At the r2SCAN+rVV10 level, a ferroelectric o-phase (Pca21) Hf<sub>0.5</sub>Zr<sub>0.5</sub>O<sub>2</sub> (111) layer between two grounded Ru (0001) contacts (10 cation planes thick, ordered alloy, hcp Ru strained to fit the film, abrupt single-domain model, polarization counted from cubic fluorite, at the interface that the polarization points away from) (remark: not checked against measurements) shows a number of contacts per unit area between film O and electrode Ru atoms of 11.0 per nm², a minimum O(film)–Ru(electrode) interatomic distance d<sub>min</sub> of 1.98 Å, an average O(film)–Ru(electrode) bond length of 2.19 Å, a number of contacts per unit area between film Zr and electrode Ru atoms of 17.7 per nm², a minimum Zr(film)–Ru(electrode) interatomic distance d<sub>min</sub> of 2.96 Å and an average Zr(film)–Ru(electrode) bond length of 3.44 Å.

At the r2SCAN+rVV10 level, Pd substituting for W (Pd<sub>W</sub>) in 2H-WS<sub>2</sub> (remark: the spin is unsure) shows a N<sub>unpaired</sub> (q = +1) of 1, a N<sub>unpaired</sub> (q = -1) of 1, a N<sub>unpaired</sub> (q = -2) of 0.0, a m<sub>loc</sub>(Pd), q = +1, PAW-sphere projection of 0.05 μB and a m<sub>loc</sub>(Pd), q = -1, PAW-sphere projection of 0.06 μB.

According to DFT (r2SCAN), rhombohedral Al<sub>2</sub>O<sub>3</sub> [R-3c, #167] (corundum-type, under pure shear stress along [1-100] on (11-20)) (remark: past the first instability in r2SCAN) has a stiffness of the softest long-wavelength acoustic mode at a shear strain of 17.5% of -5.9 GPa.

According to HSE06 (relaxed in HSE06), a-In-Ga-Zn-O (In:Ga:Zn = 2:1:2) containing an O_i defect (at a site where it rests at charge 0 as a peroxide ion, with O bonded to Zn at 2.10 Å, In at 2.20 Å, In at 2.21 Å, and O bonded to In at 2.28 Å, In at 2.41 Å, In at 2.51 Å) (remark: a learned potential made the glass; not checked against measurements, and a related check on crystals missed; one site in one model) has a correlation energy U including structural relaxation of -0.77 eV.